DFT results

With rev-vdW-DF2, we obtain for Se-site NH2 substitutional in a freestanding trigonal-prismatic (2H) MoSe2 monolayer (remark: a lower bound, as the guest's own compounds aren't counted; not checked against measurements) a ΔH_f of the neutral defect, Mo-rich, N referenced to N2 gas and H to H2 gas of 0.33 eV and a ΔH_f of the neutral defect, Se-rich, N referenced to N2 gas and H to H2 gas of 1.26 eV. With CCSD(T)//ωB97X-D3(BJ), we obtain for Cl atom elimination from SnCl3 upon gas-phase electron capture to leave the SnCl2⁻ anion (remark: not checked against measurements) a thermodynamic threshold energy at 0 K of 0.19 eV. Calculations on dissociative ionization of gaseous Mo(C6H6)(CO)2 by electron impact to give Mo(C6H6)(CO) + CO⁺ + 2 e⁻ with PBE0-D3(BJ)//ωB97X-D3(BJ) (remark: not checked against measurements) yield a thermodynamic threshold energy at 0 K of 16.20 eV. With DD-r2SCAN + one-dimensional multiphonon theory with HSE06 coupling, we obtain for an antimony atom occupying a nitrogen lattice site in β-Si3N4 (P6_3/m) (3-coordinate N site, mean N–Si bond length 1.74 Å, spin-only moments 1 μB (charge +3) and 0 μB (charge +2), charge +2 in a higher-lying local minimum) (remark: it has rearranged away from the named sites; the repulsion is overstated; such values missed their lab check badly, and real capture can be far faster) a direct MPE hole capture cross section at 300 K (initial charge +2) of 4.9e-22 cm². With PBEsol, we obtain for Ru at the Cu(111)/β-Si3N4(0001) coincidence interface (areal solute density 1/0.50 nm⁻², commensurate 9:1 surface cells, θ = 0°, ε(Si3N4) = -0.3%, -0.3%) (remark: the same calculation in r2SCAN missed its lab check; an idealized interface, with no sites tried inside the Si3N4; the conductor would break within itself first; the fracture surfaces are metastable) a Δ(2γ_int) per solute atom in the Rice-Wang model, solute on the Cu fracture surface (negative = embrittling) of 0.51 eV. With HSE06+rVV10 on r2SCAN+rVV10 geometries, we obtain for single Cd atom on freestanding pristine monolayer 1T-SnS2 (as-landed position, N_sheet = 48 with PBC) a HOMO level, with the atom-side vacuum level as zero of -5.44 eV and an energy of the lowest unoccupied state referenced to the atom-side vacuum level of -4.57 eV. With r2SCAN+rVV10//rev-vdW-DF2, we obtain for AlCl on the Al/Ni-terminated (110) surface of NiAl (remark: the same calculation in rev-vdW-DF2 missed its lab check on binding energies) a Gibbs free energy change on adsorption (harmonic) at 200 °C and 10 Pa of -1.70 eV, a Gibbs free energy change on adsorption (harmonic) at 300 °C and 10 Pa of -1.47 eV and a Gibbs free energy change on adsorption (harmonic) at 400 °C and 10 Pa of -1.23 eV. Calculations on a free-standing (111) slab, 1.13 nm thick, of cubic Pt (Fm-3m) (at 300 K, for charge transport in the [1-21] direction in a slab of 5 atomic planes) with PBEsol + non-self-consistent spin-orbit coupling (remark: not checked against measurements) yield a ballistic conductance normalised to width of 22.2 G₀/nm, a specific ballistic conductance G_b/A of 1.52 ×10¹⁵ S/m², a conductance per unit cross section relative to bulk in the ballistic limit of 0.856 and a (σ/τ)/(σ/τ)_bulk at equal constant τ of 0.725.